r2SCAN run on interstitial C atom at the boundary between fcc Cu grains meeting on (1 4̄ 1)/(1̄1 4̄ 5), asymmetric Σ27, 35.4°, site ranked 59 of 65 by stability with a machine-learned interatomic potential (1 = most stable), 1.23 solute atoms/nm² (remark: not checked against measurements) finished: energy change on moving the solute from its most stable site in bulk Cu to this site (negative if bound) = -0.14 eV